{"formula": "In-substituted Ga0.75Sc0.25N in the layered hexagonal phase, kept flat, with In at 8.33% cation-site occupancy", "case": "fully relaxed, single Ga32Sc12In4N48 SQS", "xc": "r2SCAN+rVV10", "remark": "not checked against measurements", "ΔE relative to wurtzite [meV per formula unit]": 259.5}
{"formula": "amorphous SiO2 (1.4 free OH per nm²)", "case": "reaction Si* + 2 BCl3(g) → [2 B in Si's place, with 2 Cl adsorbed]* + SiCl4(g) at a top Si atom (originally bonded to 4 O), 1.45 nm² surface cell", "xc": "RPBE//r2SCAN+rVV10", "remark": "not checked against measurements; a state may be metastable; one patch of a glass that a learned potential made; the site is in a strained three-membered ring; the surface is metastable, as it has a lower form", "ΔE_conv [eV]": -2.04}
{"formula": "Si-N bond scission by aqueous HF in Si(NH2)(OH)2-NHSiH3 (a model cluster for Si3N4)", "case": "3 extra explicit H2O, [etchant] = 1 M, associative pathway", "xc": "ωB97M-V/SMD//B3LYP-D4", "remark": "this method missed its lab check; probably overstates the barrier, as another protonated group would leave first; ωB97M-V's Si-N barriers are far below those from measured etch rates", "overall free-energy barrier ΔG‡ (25 °C, largest climb from the reactants or any earlier minimum) [kJ mol⁻¹]": 61.5, "log10(k_Eyring/s⁻¹) per bond at 25 °C with 1 mol/L etchant": 2.0}
{"formula": "splitting of a free PF2 molecule into neutral PF and F fragments", "xc": "r2SCAN-D4//ωB97X-D3(BJ)", "remark": "not checked against measurements", "ΔE_diss(0 K) [eV]": 5.11}
{"formula": "gaseous TiF(OH)2⁻", "case": "singlet, anion of: fluorodihydroxotitanium", "xc": "B2GP-PLYP-D3(BJ)//ωB97X-D3(BJ)", "E_el(S = 1) − E_el(S = 0) [eV]": 0.15}
{"formula": "beta-trisilicon tetranitride", "case": "Sb-on-Si substitution, charge -1, atom: Sb with 4 N at 2.04 to 2.53 Å, part of the defect", "xc": "DFT-r2SCAN", "ground-state Bader charge of Sb [e]": 1.66}
{"formula": "gas-phase dissociative ionization e⁻ + Se(SiMe3)Cl → SeCl + SiMe3⁺ + 2 e⁻", "xc": "B2GP-PLYP-D3(BJ)//ωB97X-D3(BJ)", "remark": "not checked against measurements", "thermochemical threshold E_th(0 K) [eV]": 9.54}
{"formula": "TiSi2", "sg": "Fddd", "case": "C trapped at a vacancy of Ti, C next to 4 Si", "xc": "DFT-r2SCAN", "remark": "not checked against measurements", "binding energy E_b between the vacancy and the C interstitial (zero-point vibrations omitted, positive if binding is favourable) [eV]": 0.62, "binding energy E_b between the vacancy and the C interstitial (zero-point vibrations included, positive if binding is favourable) [eV]": 0.61}
{"formula": "aqueous cleavage of the Si-O bond of Si(CH(CH3)2)(OH)2-OSiH3 (a cluster model of a low-k film or a silane's monolayer) by water (helped by H3PO4)", "case": "3 extra explicit H2O, [etchant] = 1 M, associative pathway", "xc": "ωB97M-V/SMD//B3LYP-D4", "remark": "this method missed its lab check; in ωB97M-V/SMD it lies below a neighboring minimum, so is no barrier from that side", "ΔG(TS2, Si–O cleavage + H transfer) vs. separated reactants at 25 °C [kJ mol⁻¹]": 90.6}
{"formula": "SiCl3N(CH3)2 adsorbed on Si-terminated PtSi(011) (axes b < a < c)", "xc": "detailed balance with unit sticking on rev-vdW-DF2", "remark": "this method missed its lab check on binding energies", "log10 of the desorption rate constant in s⁻¹ at 200 °C": 10.0, "log10 of the desorption rate constant in s⁻¹ at 300 °C": 11.5, "log10 of the desorption rate constant in s⁻¹ at 400 °C": 12.5}
{"formula": "AlN (wurtzite), Mg content 16.7% and Ta content 8.33% of cation sites", "case": "(0001) film, 0% biaxial strain, one Al36Mg8Ta4N48 SQS, single-domain", "xc": "DFT-PBEsol", "remark": "the same calculation in r2SCAN+rVV10 missed its lab check", "d33,f along the film normal [pm/V]": 7.31}
{"formula": "bare AlN(10-10)", "case": "C atom (in CH3; bonded to 3 H, and to Al of the surface; one of 2 alike) of reacted InMe3 (split into CH3In (on N) and 2 × CH3 (on Al)), coverage 1.08 per nm²", "xc": "PBEsol ΔSCF on r2SCAN+rVV10 geometries", "remark": "not checked against measurements; other products may be lower", "chemical shift ΔE_b of the C 1s core level relative to C with 3 H and one In as bonded neighbours in an isolated In(CH3)3 molecule [eV]": -1.20}